Simulation summary

Task: estimate the DFT (PBEsol) result for W at the Mo position (W<sub>Mo</sub>) in cubic AlMo<sub>4</sub>S<sub>8</sub> (F-43m) (1 out of 8).
Answer: lattice parameter along the a axis 9.663 Å, ⟨d⟩ from the doped site to its 9 NNs 2.567 Å and relative change in mean atomic volume 0.037 %

Q: What does revTPSS give for CuAgSn8 (C222)?
A: The DOS near E<sub>F</sub> (about ±0.4 eV) is 0.450 states/eV per atom.